| crystal | symmetry | theory | Rashba coefficient of the conduction edge in HSE06 [eV Å] | share of the conduction edge's spins on one axis in HSE06 [%] | overall share of the conduction edge's spins on one axis in HSE06 [%] | valley splitting of the valence edge in HSE06 [meV] | excess of the least direct gap over the band gap with spin-orbit coupling in HSE06 [eV] |
|---|---|---|---|---|---|---|---|
| TlBiO2 | P2, no. 3 | HSE06 with spin-orbit coupling | 0.72 | 99 | 99 | 0.000 | 0.17 |
| PbPoO3 | P4_1, no. 76 | HSE06 with spin-orbit coupling | 1.04 | 37 | 36 | 0.000 | 0.42 |